Computed values

- polar orthorhombic (Pca21) HfO2 with Sc on 6.25% of the cation sites and compensating vacancies on 1.56% of the O sites, (111) film at -1% biaxial strain, one quasi-random Hf30Sc2O63 cell, uniform polarization reversal with oxygen crossing the cation planes, through Pbcm: r2SCAN (remark: not checked against measurements) polarization switching barrier 173.3 meV per formula unit, energy of the switched state referenced to the as-built state, dopants staying on the same sites 4.7 meV per formula unit, Psp (half the switching charge along c) 67.8 μC/cm2
- wurtzite AlN with B on 12.5% of the cation sites and Gd on 12.5% of the cation sites, stress-free, one quasi-random Al36B6Gd6N48 cell, lowest unconstrained path found for polarization reversal in 48 formula units: r2SCAN (remark: not checked against measurements) polarization switching barrier 36.0 meV per formula unit
- wurtzite Al0.75Sc0.25N with Mg on 4.17% of the cation sites and Si on 4.17% of the cation sites, stress-free, one quasi-random Al32Sc12Si2Mg2N48 cell, lowest unconstrained path found for polarization reversal in 48 formula units: r2SCAN+rVV10 (remark: not checked against measurements) polarization switching barrier 77.1 meV per formula unit
- wz-AlN:Li,Ti with 8.33% Li and 16.7% Ti as percentages of all cation sites, stress-free, one quasi-random Al36Ti8Li4N48 cell, lowest unconstrained path found for polarization reversal in 48 formula units: LDA (remark: not checked against measurements) polarization switching barrier 65.9 meV per formula unit
- polar orthorhombic (Pca21) HfO2 with La on 6.25% of the cation sites and Nb on 6.25% of the cation sites, (001) film at +2% biaxial strain, one quasi-random Hf28La2Nb2O64 cell, uniform polarization reversal with the polar and spacer layers swapping roles: r2SCAN (remark: not checked against measurements) polarization switching barrier 2.6 meV per formula unit, energy of the switched state referenced to the as-built state, dopants staying on the same sites -3.1 meV per formula unit, Psp (half the switching charge along c) 39.3 μC/cm2
- polar Pca2₁ phase of ZrO2 with 6.25 cat.% Ba and 6.25 cat.% W, stress-free, one quasi-random Zr28Ba2W2O64 cell, uniform polarization reversal with oxygen crossing the cation planes, through Pbcm: LDA (remark: not checked against measurements) polarization switching barrier 103.2 meV per formula unit, energy of the switched state referenced to the as-built state, dopants staying on the same sites 0.1 meV per formula unit, Psp (half the switching charge along c) 70.0 μC/cm2
- wz-GaN:Zn,Zr with 8.33% Zn and 8.33% Zr as percentages of all cation sites, (0001) film at +2% biaxial strain, one quasi-random Ga40Zn4Zr4N48 cell, lowest unconstrained path found for polarization reversal in 48 formula units: HSE06 on r2SCAN+rVV10 geometries (remark: not checked against measurements) polarization switching barrier 89.5 meV per formula unit
- wurtzite GaN with Sr on 4.17% of the cation sites and Ti on 4.17% of the cation sites, stress-free, one quasi-random Ga44Sr2Ti2N48 cell, uniform polarization reversal through the layered hexagonal structure: LDA (remark: not checked against measurements) polarization switching barrier 430.1 meV per formula unit, energy of the switched state referenced to the as-built state, dopants staying on the same sites 4.0 meV per formula unit, Psp (half the switching charge along c) 133.2 μC/cm2
- wz-AlN:Zn,Hf with 8.33% Zn and 8.33% Hf as percentages of all cation sites, (0001) film at -1% biaxial strain, one quasi-random Al40Zn4Hf4N48 cell, lowest unconstrained path found for polarization reversal in 48 formula units: r2SCAN+rVV10 (remark: not checked against measurements) polarization switching barrier 90.1 meV per formula unit
- polar orthorhombic (Pca21) HfO2 with Be on 3.12% of the cation sites and compensating vacancies on 1.56% of the O sites, (001) film at -2% biaxial strain, one quasi-random Hf31BeO63 cell, uniform polarization reversal through the tetragonal structure: r2SCAN+rVV10 (remark: not checked against measurements; the tetragonal structure is distorted) polarization switching barrier 60.5 meV per formula unit, energy of the switched state referenced to the as-built state, dopants staying on the same sites 5.7 meV per formula unit, Psp (half the switching charge along c) 55.7 μC/cm2
- polar orthorhombic (Pca21) HfO2 with Sc on 6.25% of the cation sites and H on 3.12% of the anion sites, stress-free, one quasi-random Hf30Sc2O62H2 cell, uniform polarization reversal with oxygen crossing the cation planes, through Pbcm: HSE06 on r2SCAN+rVV10 geometries (remark: not checked against measurements) polarization switching barrier 186.7 meV per formula unit
- polar orthorhombic (Pca21) Hf0.5Zr0.5O2 with Lu on 6.25% of the cation sites and compensating vacancies on 1.56% of the O sites, (111) film at 0% biaxial strain, one quasi-random Hf15Zr15Lu2O63 cell, uniform polarization reversal with the polar and spacer layers swapping roles: LDA (remark: not checked against measurements) polarization switching barrier 45.2 meV per formula unit, energy of the switched state referenced to the as-built state, dopants staying on the same sites 15.5 meV per formula unit, Psp (half the switching charge along c) 51.9 μC/cm2
- polar orthorhombic (Pca21) Hf0.5Zr0.5O2 with Ga on 12.5% of the cation sites and compensating vacancies on 3.12% of the O sites, (111) film at 0% biaxial strain, one quasi-random Hf14Zr14Ga4O62 cell, uniform polarization reversal with oxygen crossing the cation planes, through Pbcm: r2SCAN (remark: not checked against measurements; includes an atom's hop to another site) polarization switching barrier 148.4 meV per formula unit, energy of the switched state referenced to the as-built state, dopants staying on the same sites 17.7 meV per formula unit, Psp (half the switching charge along c) 77.1 μC/cm2
- polar orthorhombic (Pca21) Hf0.5Zr0.5O2 with Y on 3.12% of the cation sites and F on 1.56% of the anion sites, stress-free, one quasi-random Zr16Hf15YO63F cell, uniform polarization reversal with oxygen crossing the cation planes, through Pbcm: PBEsol (remark: not checked against measurements) polarization switching barrier 148.8 meV per formula unit, energy of the switched state referenced to the as-built state, dopants staying on the same sites 0.5 meV per formula unit, Psp (half the switching charge along c) 66.1 μC/cm2
- polar orthorhombic (Pca21) Hf0.5Zr0.5O2 with Ca on 6.25% of the cation sites and compensating vacancies on 3.12% of the O sites, (001) film at +2% biaxial strain, one quasi-random Hf15Zr15Ca2O62 cell, uniform polarization reversal with the polar and spacer layers swapping roles: LDA (remark: not checked against measurements) polarization switching barrier 41.0 meV per formula unit, energy of the switched state referenced to the as-built state, dopants staying on the same sites 34.2 meV per formula unit, Psp (half the switching charge along c) 42.5 μC/cm2
- polar orthorhombic (Pca2_1) Hf0.5Zr0.5O2, La on 6.25% of cation sites, Gd on 6.25% of cation sites, compensating O vacancies on 3.12% of O sites, stress-free, one quasi-random Hf14Zr14La2Gd2O62 cell, uniform polarization reversal with oxygen crossing the cation planes, through Pbcm: PBEsol (remark: not checked against measurements) polarization switching barrier 157.3 meV per formula unit, energy of the switched state referenced to the as-built state, dopants staying on the same sites 34.6 meV per formula unit, Psp (half the switching charge along c) 70.0 μC/cm2
- wz-AlN:Ca,Ti with 8.33% Ca and 8.33% Ti as percentages of all cation sites, (0001) film at -2% biaxial strain, one quasi-random Al40Ca4Ti4N48 cell, lowest unconstrained path found for polarization reversal in 48 formula units: PBEsol (remark: not checked against measurements) polarization switching barrier 85.9 meV per formula unit
- wz-AlN:Ga,La with 4.17% Ga and 4.17% La as percentages of all cation sites, stress-free, one quasi-random Al44Ga2La2N48 cell, uniform polarization reversal through the layered hexagonal structure: LDA (remark: not checked against measurements) polarization switching barrier 236.0 meV per formula unit, energy of the switched state referenced to the as-built state, dopants staying on the same sites 1.1 meV per formula unit, Psp (half the switching charge along c) 132.5 μC/cm2
- polar orthorhombic (Pca21) HfO2 with Y on 6.25% of the cation sites and compensating vacancies on 1.56% of the O sites, (001) film at -2% biaxial strain, one quasi-random Hf30Y2O63 cell, lowest unconstrained path found for polarization reversal in 32 formula units: r2SCAN (remark: not checked against measurements; the path passes a structure below both polar states) polarization switching barrier 29.6 meV per formula unit
- polar orthorhombic (Pca21) HfO2 with Gd on 6.25% of the cation sites and compensating vacancies on 1.56% of the O sites, (111) film at +1% biaxial strain, one quasi-random Hf30Gd2O63 cell, uniform polarization reversal with the polar and spacer layers swapping roles: HSE06 on r2SCAN+rVV10 geometries (remark: not checked against measurements; may be too low, as this method's own top may lie elsewhere; another path to the same state is lower) polarization switching barrier 59.2 meV per formula unit
- wz-Al0.75Sc0.25N:Zn,Zr with 8.33% Zn and 8.33% Zr as percentages of all cation sites, stress-free, one quasi-random Al28Sc12Zr4Zn4N48 cell, uniform polarization reversal through the layered hexagonal structure: r2SCAN (remark: not checked against measurements) polarization switching barrier 90.5 meV per formula unit, energy of the switched state referenced to the as-built state, dopants staying on the same sites 5.2 meV per formula unit, Psp (half the switching charge along c) 108.7 μC/cm2
- polar Pca2₁ orthorhombic Hf0.5Zr0.5O2, (011) film at +3% biaxial strain, one quasi-random Hf16Zr16O64 cell, uniform polarization reversal with oxygen crossing the cation planes, through Pbcm: r2SCAN+rVV10 (remark: not checked against measurements) polarization switching barrier 144.1 meV per formula unit, Psp (half the switching charge along c) 73.7 μC/cm2, out-of-plane Ps 50.6 μC/cm2
- wz-AlN:Zn,Ti with 8.33% Zn and 8.33% Ti as percentages of all cation sites, (0001) film at +2% biaxial strain, one quasi-random Al40Zn4Ti4N48 cell, lowest unconstrained path found for polarization reversal in 48 formula units: LDA (remark: not checked against measurements) polarization switching barrier 72.7 meV per formula unit
- polar Pca2₁ phase of Hf0.5Zr0.5O2 with 12.5 cat.% La and 6.25 cat.% Mo, stress-free, one quasi-random Hf13Zr13La4Mo2O64 cell, uniform polarization reversal with oxygen crossing the cation planes, through Pbcm: LDA (remark: not checked against measurements) polarization switching barrier 147.8 meV per formula unit, energy of the switched state referenced to the as-built state, dopants staying on the same sites 4.2 meV per formula unit, Psp (half the switching charge along c) 74.8 μC/cm2